Q: What does SevenNet-l3i5 (machine-learned potential) give for AgAuCo5In5 (space group #8)?
A: The lowest Γ-point phonon frequency excluding acoustic modes (imaginary reported as negative) is 27.02 cm^-1.